Calculated properties

According to PBEsol, Ni3Rh3CoPt (Pmm2, No. 25) has a net spin moment of 0.58 Bohr magnetons per atom.
At the BLYP level, Fe substituting for Ni (next to 2 Co, 8 Ni and 2 Pd) in Co7Pd4Ni5 (Pmm2) (20% Fe) shows a DOS within ~0.4 eV of EF of 1.041 states/eV per atom, a spin polarization near EF of -66.08 %, a net μ_spin per cell of 18.48 Bohr magnetons and a largest single-site spin moment (m_max) of 2.616 Bohr magnetons.
According to HSE06, a cadmium-on-aluminum substitution (Cd_Al) (site 2 of 2) in Al2NiNb (I-4m2, No. 119) (25% Cd doping) has a DOS within ~0.4 eV of EF of 0.520 states/eV per atom.
According to r2SCAN+D3(BJ)-ATM, the (11-20) surface plane of AlV2C (R3m, No. 160) (7.2 Å slab) has a surface energy γ of 3.25 J m⁻².
At the r2SCAN+SOC level, the (010) surface plane of ReUB4 (Cmmm, No. 65) (4.6 Å slab) shows a DOS within ~0.2 eV of EF of 0.886 states/eV per atom.
According to LDA, Al2V3Ti5N6 (P3m1, No. 156) has a DOS within ~0.4 eV of EF of 0.533 states/eV per atom.
At the PBEsol level, the (001) surface plane of CuHf2Si4 (Cmcm, No. 63) (5.5 Å slab) (remark: doubtful) shows a DOS within ~0.2 eV of EF of 0.583 states/eV per atom.
At the HISS level, K2UF6 (P-62m) shows a largest single-site spin moment (m_max) of 1.709 Bohr magnetons.
At the LDA level, CuAgSnS2Se (P21) shows a calculated bandgap of 0.00 eV.
According to HSE06, Ni2PtPd5Co4 (P1, No. 1) has a net spin moment of 1.03 Bohr magnetons per atom.
According to HSE06, a (110) thin film of MoTiC (≈8 Å thick, Ti → Zr substitution at the outermost Ti sites) (remark: doubtful) has a WF of 2.90 eV.
At the PBEsol+D3 level, Te2SeO7 (Pmn21, No. 31) shows a CBM effective mass of 1.31 m_0.
At the PBEsol+DMFT level, the (11-20) surface plane of Cr2Ti2CN3 (R-3m, No. 166) (5.9 Å slab) shows a largest lasting magnetic moment of any d shell in the paramagnetic regime of 0.704 Bohr magnetons, a highest instantaneous on-site magnetic moment of the d electrons of 2.049 Bohr magnetons and a ratio of the quasiparticle effective mass to the band mass of 1.575.
According to r2SCAN, Cd substituting for Al in Y3Zn9Al2 (C2/m) (1 in 4) has a DOS within ~0.4 eV of EF of 0.418 states/eV per atom.
According to HSE06, the (001) surface plane of HgCs2F4 (I4/mmm, No. 139) (7.1 Å slab) has a surface energy γ of 0.13 J m⁻².
According to PBEsol, the (100) surface of FeRhNi2 (I4/mmm) (7.1 Å film) has a DOS within ~0.2 eV of EF of 1.082 states/eV per atom, a spin polarization near EF of -25.57 % and a largest single-site spin moment (m_max) of 3.106 Bohr magnetons.
According to r2SCAN, a neutral titanium antisite on the vanadium site (Ti_V) in Al2VTi (I4/mmm, No. 139) (supercell size: 36 atoms) has an avg. 1NN radial relaxation around the defect (+ outward, − inward) of 0.025 Å and a maximum host-atom displacement of 0.039 Å.
According to HSE06, the (11-20) surface plane of LaCsSTe (R3m, No. 160) (11.2 Å slab) has an ionization energy of 4.36 eV.
According to PBEsol, Sc substituting for Ti (next to 4 Pd and 4 Ti) in Ti2PdZn (F-43m) (1 in 16) has an energy of substitution of -0.09 eV.
According to PBEsol+DMFT, Pb substituting for Si in C54 TiSi2 (Fddd) (1 in 24) has a largest lasting magnetic moment of any d shell in the paramagnetic regime of 0.105 Bohr magnetons and a highest instantaneous on-site magnetic moment of the d electrons of 1.645 Bohr magnetons.
At the r2SCAN level, the (010) surface plane of Ba2GeO2S2 (P21/m, No. 11) (12.2 Å slab) shows an electron affinity (EA) of 2.30 eV.
According to r2SCAN+rVV10, the (100) surface plane of TaSr2RbO5 (Immm, No. 71) (8.0 Å slab) has a surface energy γ of 1.00 J m⁻².
At the r2SCAN level, a neutral indium antisite on the nickel site (In_Ni) in In2Cu2NiRhZr2 (P-4m2, No. 115) (vs. pure elements, 32 atoms/cell) shows a defect formation enthalpy ΔHf of 1.15 eV.
At the HSE06 level, a neutral O vacancy (site 1 of 2) in BaSrW2O8 (I-4m2) (36-atom cell, from the pure elements) shows a defect formation enthalpy ΔHf of 5.15 eV.